Computed values

With DFT (PBEsol), we obtain for Au1 Lu1 O1 S1 (Cmme) (remark: without LO-TO splitting) a highest phonon wavenumber at q = 0 (without LO–TO splitting) of 520 cm^-1.